First-principles data

1. low quartz (SiO2), C replacing O next to Sn replacing Si, charge -1, C1 symmetry: PBEsol at r²SCAN's lattice C–Si bond length at the defect 1.797 angstrom
2. beta-Si3N4, C replacing N next to a N-site vacancy, charge +2, C1 but nearly Cs symmetry: RPBE at r²SCAN's lattice (remark: the structure may be metastable in r2SCAN) defect bond length d_C-Si (shortest) 1.689 angstrom